## orthorhombic palladium monosilicide (space group Pnma, No. 62), freestanding [001]-oriented nanowire, 0.43 nm in diameter,, 6 atoms per repeat, as Pd3Si3
RPBE on rescaled r2SCAN geometries results
remark: not checked against measurements; partly reconstructed from the ideal cut
per-atom excess energy E_exc vs. bulk (0 K): 1.056 eV per atom
excess energy per unit nominal surface area at 0 K: 1.20 J/m²

## trigonal Pd2Al3 (space group P-3m1, No. 164), free-standing (10-10) slab, 0.44 nm thick,, 4 atomic layers, both faces Al-terminated
DFT-r2SCAN results
remark: not checked against measurements
energy per atom relative to the bulk crystal at 0 K (excess atoms referenced to Al metal): 0.644 eV per atom
0 K surface excess energy per nominal area with a metallic Al reservoir for off-stoichiometric atoms: 1.42 J/m²

## cubic IrAl (space group Pm-3m, No. 221), free-standing (110) slab, 5.08 nm thick,, 24 atomic layers
RPBE on rescaled r2SCAN geometries results
remark: not checked against measurements
per-atom excess energy E_exc vs. bulk (0 K): 0.054 eV per atom
excess energy per unit nominal surface area at 0 K: 1.60 J/m²

## cubic iridium (space group Fm-3m, No. 225), freestanding [111]-oriented nanowire, 1.52 nm in diameter,, 85 atoms per repeat
DFT-r2SCAN results
remark: not checked against measurements
per-atom excess energy E_exc vs. bulk (0 K): 0.751 eV per atom
excess energy per unit nominal surface area at 0 K: 3.20 J/m²

## TiAl (space group P4/mmm), free-standing 1.16 nm thick (111) film, indices of the four-atom cell, 5 atomic layers
DFT-r2SCAN results
remark: not checked against measurements; magnetic here, unlike the bulk, perhaps spuriously
per-atom excess energy E_exc vs. bulk (0 K): 0.291 eV per atom
excess energy per unit nominal surface area at 0 K: 1.68 J/m²

## cubic tantalum nitride (space group Fm-3m, No. 225), free-standing (100) slab, 2.2 nm thick,, 10 atomic layers
RPBE on rescaled r2SCAN geometries results
remark: not checked against measurements
per-atom excess energy E_exc vs. bulk (0 K): 0.003 eV per atom
excess energy per unit nominal surface area at 0 K: 0.04 J/m²

## trigonal ditantalum nitride (space group P-3m1, No. 164), free-standing (01-11) slab, 0.47 nm thick,, 6 atomic layers, both faces Ta-terminated and cut 0.18 Å above the next N layer
DFT-r2SCAN results
remark: not checked against measurements
per-atom excess energy E_exc vs. bulk (0 K): 0.706 eV per atom
excess energy per unit nominal surface area at 0 K: 1.98 J/m²

## TaC (space group Fm-3m), free-standing 0.62 nm diameter [100] nanowire, 12 atoms per repeat, as Ta6C6
PBEsol on rescaled r2SCAN geometries results
remark: not checked against measurements
per-atom excess energy E_exc vs. bulk (0 K): 1.190 eV per atom
excess energy per unit nominal surface area at 0 K: 2.67 J/m²

## AuAl2 (space group Fm-3m), free-standing 1.06 nm thick (110) film, 5 atomic layers
PBEsol on rescaled r2SCAN geometries results
remark: not checked against measurements
per-atom excess energy E_exc vs. bulk (0 K): 0.285 eV per atom
excess energy per unit nominal surface area at 0 K: 1.35 J/m²

## cubic scandium trialuminide (space group Pm-3m, No. 221), freestanding [100]-oriented nanowire, 2.53 nm in diameter,, 120 atoms per repeat, as Al90Sc30
DFT-r2SCAN results
remark: not checked against measurements
per-atom excess energy E_exc vs. bulk (0 K): 0.271 eV per atom
excess energy per unit nominal surface area at 0 K: 1.61 J/m²

## tetragonal ditantalum silicide (space group I4/mcm, No. 140), freestanding [110]-oriented nanowire, 0.84 nm in diameter,, 30 atoms per repeat, as Ta20Si10
DFT-r2SCAN results
remark: not checked against measurements; partly reconstructed from the ideal cut; magnetic here, unlike the bulk, perhaps spuriously
per-atom excess energy E_exc vs. bulk (0 K): 1.376 eV per atom
excess energy per unit nominal surface area at 0 K: 2.88 J/m²

## cubic zirconium nitride (space group Fm-3m, No. 225), free-standing (100) slab, 2.98 nm thick,, 13 atomic layers
PBEsol on rescaled r2SCAN geometries results
remark: not checked against measurements
per-atom excess energy E_exc vs. bulk (0 K): 0.079 eV per atom
excess energy per unit nominal surface area at 0 K: 1.59 J/m²